tetragonal AlZn in P4/nmm, #129, (100) facet, 4.2 Å thick layer
functional: LDA
remark: doubtful: it includes the strain energy of another functional's geometry
γ_surf: 1.18 J m-2

hexagonal CuIn in P6/mmm, #191, (10-10) facet, 15.3 Å thick layer
functional: PET-OMAD-S (machine-learned potential)
γ_surf: 1.09 J m-2

HfZr2 in Cmcm, (001) surface, 7.6 Å film
functional: r²SCAN
γ_surf: 1.86 J m-2

rhombohedral Al3Co2 in R-3m, #166, (10-11) facet, 4.7 Å thick layer
functional: LDA
remark: doubtful: it includes the strain energy of another functional's geometry
γ_surf: 1.85 J m-2